Computed values

Task: estimate the r²SCAN result for substitutional Be on the Si site at the interstitial-type Frank partial dislocation in Si in Fd-3m (Burgers vector 1/3⟨111⟩, line along ⟨110⟩, fault plane (111), core structure: 5/7 ring, with every atom fourfold, one defect per 15.4 Å of line).
Answer: nearest-neighbour distance of Be in the bulk, charge state -2 2.21 Å and Löwdin partial charge of Be in the bulk for the -2 charge state 1.36 e